First-principles data

## Rh(CH2CHCH2)3 adsorbed on Rh(100)
rev-vdW-DF2 results
remark: a bond is so stretched that an adsorbate may be little more than its pieces
shortest bond from adsorbate Rh to surface Rh: 2.58 angstrom
nearest surface Rh distance from adsorbate C: 2.08 angstrom
nearest surface Rh distance from adsorbate H: 1.87 angstrom
d_max(Rh-C) within the adsorbate: 2.23 angstrom
longest C–C bond in the adsorbed species: 1.47 angstrom
d(C–H) in the adsorbate: 1.16 angstrom